Crystal & Case & Theory & Remark & Heat of reaction at 298 K (ΔH) [eV] \\
\hline
reaction Cu(dmap)2(g) + [Al(N(CH3)2)3]2(g) → Cu(s) + 2 Al(N(CH3)2)2(dmap)(g) + 2 CH3NCH2(g) + H2(g) & dmap: 1-dimethylamino-2-propoxide & ωB97M-V with measured sublimation enthalpies & this method missed its lab check & 0.24 \\
reaction AlH3(N(CH3)3)(g) + 1/2 [NiCl2]2(g) → NiAl(s) + N(CH3)3(g) + 1/2 H2(g) + 2 HCl(g) & - & ωB97M(2) with measured sublimation enthalpies and rev-vdW-DF2's formation energy of the solid & the same calculation in ωB97M-V missed its lab check & -1.51 \\
reaction Ni(acac)2(g) + 3 O2(g) → Ni(s) + 10 CO(g) + 7 H2(g) & acac: acetylacetonate & ωB97M-V with measured sublimation enthalpies & this method missed its lab check & -3.34 \\
reaction Ni(tmeda)Cl2(g) + 5 SiH2Cl2(g) → NiSi(s) + tmeda(g) + 4 SiHCl3(g) + 3 H2(g) & tmeda: tetramethylethylenediamine & CCSD(T) with measured sublimation enthalpies and rev-vdW-DF2's formation energy of the solid & - & -1.54 \\
the reaction Sc(N(CH3)2)3(g) + SiH4(g) → ScSi(s) + 3 CH3NCH2(g) + 7/2 H2(g) & - & ωB97M-V with measured sublimation enthalpies and rev-vdW-DF2's formation energy of the solid & this method missed its lab check & 2.07 \\
reaction Cu(hfac)(vtms)(g) + 2 Al(CH3)3(g) → CuAl2(s) + vtms(g) + 11/16 CF2CCHCCF(g) + 63/16 CH3F(g) + 2 CO(g) + 13/8 CH4(g) & hfac: hexafluoroacetylacetonate, vtms: vinyltrimethylsilane, SiC5H12 & ωB97M(2) with measured sublimation enthalpies and rev-vdW-DF2's formation energy of the solid & the same calculation in ωB97M-V missed its lab check & 4.37 \\
the reaction Ti(CH3)2Cp2(g) + 1/3 Si3H8(g) → TiSi(s) + 16/7 CpH(g) + 4/3 H2(g) + 4/7 CH4(g) & - & CCSD(T) with measured sublimation enthalpies and rev-vdW-DF2's formation energy of the solid & - & 0.41 \\
the reaction RhF6(g) + 3 chd(g) → Rh(s) + 3 C6H6(g) + 6 HF(g) & chd: 1,3-cyclohexadiene & CCSD(T) with measured sublimation enthalpies & - & -11.39 \\